At the DFT (LDA) level, Ge₃Sn (#11) shows an atomic volume of 24.5 A^3/atom.
According to DFT-PBEsol, SbSn₂ (#3) (remark: doubtful) has a DOS near EF (about ±0.4 eV) of 0.503 states/eV per atom.